Computed values

MoCo2 (space group P63/mmc) | GGA-PBE | electronic DOS in a window of about ±0.4 eV centered on the Fermi energy: 1.615 states/eV per atom
YBCO (YBa2Cu3O7), +1% biaxial strain in the (001) plane | r²SCAN | electronic DOS in a window of about ±0.4 eV centered on the Fermi energy: 0.263 states/eV per atom | energy relative to the unstrained structure: 2.566 meV atom⁻¹ | average in-plane stress (tensile positive): 3.071 GPa